Simulation summary

[r²SCAN+rVV10 shifted to the HSE06 gap] rhombohedral TlCu2AsCl6 (space group R-3): refractive index at long wavelengths = 2.18, electronic permittivity = 4.74, refractive index at 589 nm = 2.34, birefringence at long wavelengths = 0.201, birefringence at 589 nm = 0.275, Abbe number = 8.2
[r²SCAN] tetragonal Ir8Cu (space group I4/mmm): interband ε2 (0.5 eV) = 332, interband ε2 (0.75 eV) = 161, interband ε2 (1 eV) = 78, interband ε2 (1.25 eV) = 59, interband ε2 (1.5 eV) = 53, interband ε2 (2 eV) = 38
[r²SCAN+rVV10] triclinic C11H12Cl2N6O (space group P-1): electrons per atom (filled shells, C 2p) = 2.5, band centre from the valence band top (filled shells, C 2p) = -5.17 eV, electrons per atom (filled shells, H 1s) = 0.6, band centre from the valence band top (filled shells, H 1s) = -6.33 eV, electrons per atom (filled shells, O 2p) = 4.7, band centre from the valence band top (filled shells, O 2p) = -2.96 eV
[r²SCAN+rVV10] monoclinic LaCuTe2 (space group P21/c): energy above hull = 45 meV/atom, cohesive energy = 4.53 eV/atom, density = 6.85 g/cm³, formation energy with spin-orbit coupling = -1.179 eV/atom
[r²SCAN+U] rhombohedral MgMn3O7 (space group R-3): site moments (Mn) = 2.61 μB
[r²SCAN shifted to the HSE06 gap] cubic Gd2Ti2O7 (space group Fd-3m): onset of direct absorption at 10 per μm = 4.74 eV, direct absorption at 589 nm = 0.00 per μm, efficiency of an ideal solar cell 0.5 μm thick by direct absorption = 0.0 %
[r²SCAN] tetragonal Mn6Ge2N (space group P-4m2): field gradient Vzz (Ge) = 2.15 ×10²¹ V/m², field gradient's asymmetry (Ge) = 0.81, quadrupole coupling size (Ge) = 10.2 MHz, highest NQR line (Ge) = 1.61 MHz, field gradient Vzz (N) = -0.41 ×10²¹ V/m², field gradient's asymmetry (N) = 0.00
[r²SCAN] tetragonal YCoRh2C (space group P4/mmm): interband ε2 (0.5 eV) = 44, interband ε2 (0.75 eV) = 36, interband ε2 (1 eV) = 34, interband ε2 (1.25 eV) = 25, interband ε2 (1.5 eV) = 20, interband ε2 (2 eV) = 21
[r²SCAN] NbMnNi4 (space group C2/m): electrons per atom (filled shells, Nb 4d) = 4.4, band centre from the Fermi level (filled shells, Nb 4d) = -3.27 eV, electrons per atom (filled shells, Mn 3d) = 5.6, band centre from the Fermi level (filled shells, Mn 3d) = -3.04 eV, electrons per atom (filled shells, Ni 3d) = 8.8, band centre from the Fermi level (filled shells, Ni 3d) = -2.13 eV
[r²SCAN] tetragonal HfNiPd2 (space group P4/mmm): elastic constant (C11) = 289 GPa, elastic constant (C12) = 152 GPa, elastic constant (C13) = 146 GPa, elastic constant (C33) = 299 GPa, elastic constant (C44) = 98.8 GPa, elastic constant (C66) = 123 GPa
[r²SCAN+U] NbVO4 (space group P2/c): distance to the next valence band of its spin = 0.00 eV
[r²SCAN] Ca2Ga5Ge (space group Cmcm): plasma frequency = 3.00 eV, rms Fermi velocity = 5.10 ×10⁵ m/s, resistivity times mean free path = 30.1 ×10⁻¹⁶ Ω m², lowest plasma frequency = 2.63 eV, highest plasma frequency = 3.44 eV, resistivity times mean free path along best axis = 24.4 ×10⁻¹⁶ Ω m²